Simulation summary

Compound & Space group & Case & Theory & Remark & Result \\
\hline
La3Ru2Al3 & C2/m, monoclinic & - & r²SCAN & - & density of states within about 0.2 eV of the Fermi level 0.536 states/eV per atom \\
Sr2Ti2Sb2OF2 & I4/mmm, tetragonal & (001) in-plane biaxial strain of +2.25%, no out-of-plane cell relaxation & r²SCAN & - & density of states within about 0.2 eV of the Fermi level 0.413 states/eV per atom; energy relative to the unstrained cell 12.54 meV/atom; mean in-plane stress, positive in tension 4.348 GPa \\
PdSn3 & Pmmn & -0.5% biaxial strain in the (001) plane & GGA-PBEsol & doubtful: the k-mesh, or the interpolation on it, may be too coarse & density of states within about 0.2 eV of the Fermi level 0.464 states/eV per atom \\
ScPt6Bi & P4/mmm & - & GGA-PBEsol & - & density of states within about 0.2 eV of the Fermi level 0.457 states/eV per atom \\